Calculated properties

Crystal; Space group; System; expt.; Method; Remark; Result
Zn3Ca2SrBa6; Cmm2; -1.5% (001) biaxial strain; -; PBEsol; without LO-TO splitting; highest-frequency Γ mode without LO–TO splitting 148 cm^-1
Al2Na2Po3Te; Fmm2; -; -; PBEsol; doubtful; static εr 18.2
CdZn4Se5; R3m; -; -; PBEsol; -; "lowest zone-centre optic mode frequency (negative when imaginary) 30.68 cm^-1; direction-averaged lattice contribution to the thermal conductivity at 300 K 6.182 W/m-K; κ_lat ⊥ c at 300 K 7.006 W/m-K; average κL at 300 K (isotopically pure) 6.354 W/m-K"
Al4N2AsSb; Pmm2; -; -; mBEEF; -; computed energy gap 0.00 eV
caesium lead bromide; Cmcm; +3.6% (010) biaxial strain; -; r2SCAN; -; "lowest zone-centre optic mode frequency (negative when imaginary) 19.79 cm^-1; mean electronic dielectric constant ε∞ 3.833; long-wavelength index of refraction (isotropic average) 1.958"
GaFe6Ge; P4/mmm; -; -; r2SCAN+rVV10; -; volume per atom 12.0 A^3/atom
D1a Ni4W; -; -; -; PBEsol; without LO-TO splitting; highest-frequency Γ mode without LO–TO splitting 272 cm^-1
GaPd2Mg; P4/mmm; -; -; r2SCAN; doubtful; average Fermi velocity 8.035 10⁵ m/s
ordered In0.8Ga0.2P0.6As0.4; R3m; ε_[11-20] = +3%, uniaxial; -; PBEsol; -; lowest zone-centre optic mode frequency (negative when imaginary) 32.76 cm^-1
Au2BaO2; I4_1/amd; -; -; PBEsol; -; K0 70 GPa
PdPtB2; I-4m2; at 4.5 GPa; -; LDA; -; volume per atom 12.8 A^3/atom
CaZnSiTe4; I-4; -; -; DD-RSH-CAM; -; computed energy gap 2.50 eV
Sc2SiGeS6; R3; -; -; LDA; -; volume per atom 19.9 A^3/atom
2H-YCuO2; P63/mmc; -0.5% biaxial strain in the (0001) plane; unstrained YCuO2 (phase not stated): optical gap 3.5 eV; r2SCAN; -; computed energy gap 2.98 eV
Ni2Co2PdPt; Imm2; -; -; PBEsol+DMFT; -; "maximum long-time d-shell magnetic moment in the paramagnetic phase 1.383 μ_B; max. instantaneous d moment 1.792 μ_B; mass enhancement factor 3.084"
PbCoNb; F-43m; in the NbIrPb lattice; -; PBEsol; -; lowest zone-centre optic mode frequency (negative when imaginary) 138.3 cm^-1
SrAu4In; F-43m; -; -; PET-OMat-S (machine-learned potential); -; "polycrystalline longitudinal sound velocity 2.805 km/s; transverse wave speed cT in a polycrystalline solid 1.080 km/s; Debye temperature from elastic wave velocities 130.2 K"
NiV4; C2/m; -; -; MACE-MPA-0 (machine-learned potential); -; K0 185 GPa
MoPAs; C2/m; -; -; PBEsol; -; lowest zone-centre optic mode frequency (negative when imaginary) 150.0 cm^-1
Al2Ru2La; I4/mmm; -; -; PET-OMAD-S (machine-learned potential); doubtful: the cell is unstable against strain in DFT; "elastic stiffness c11 120.7 GPa; elastic stiffness c12 123.5 GPa; elastic stiffness c13 78.32 GPa; elastic stiffness c33 145.0 GPa; elastic stiffness c44 9.37 GPa"
ZrAl2O5; Cmcm; -1% (001) biaxial strain; -; MS2; -; computed minimum direct energy gap 5.344 eV
In4NPAs2; R3m; -; -; HSE06; -; computed energy gap 0.00 eV
Ag2LaLi; R-3m; -; -; HSE06; -; lowest zone-centre optic mode frequency (negative when imaginary) 91.03 cm^-1
Co2WTa3; Fmm2; +1.5% (001) biaxial strain; -; optB86b-vdW; -; volume per atom 15.1 A^3/atom
VSr3PO8; R3m; -; -; HSE06; -; lowest zone-centre optic mode frequency (negative when imaginary) -73.47 cm^-1
ZnBa2F6; P-3m1; -; -; r2SCAN; -; formation enthalpy -3.67 eV per atom
In5AlAs3Bi3; P3m1; ε_[11-20] = -1%, uniaxial; -; PBEsol; -; volume per atom 31.8 A^3/atom
Mg4SnS4Te; R3m; -; -; PET-OMat-S (machine-learned potential); -; volume per atom 20.8 A^3/atom
AlZn2LiO4; I-42m; -; -; RPA@r2SCAN; -; formation enthalpy -2.36 eV per atom
InGa2P3; I-4m2; at 8 GPa; -; r2SCAN; -; volume per atom 20.2 A^3/atom
CuNa5SbAs; R3m; -; -; HSE06; -; lowest zone-centre optic mode frequency (negative when imaginary) 44.24 cm^-1
Fe2SnGe; Fm-3m; -; -; HSE06; -; "D(E) averaged from about 0.2 eV below to about 0.2 eV above EF 0.162 states/eV per atom; average Fermi velocity 6.462 10⁵ m/s"